* ZrS2 (P21/c): PBEsol energy relative to the P42/nmc structure -167.6 meV/atom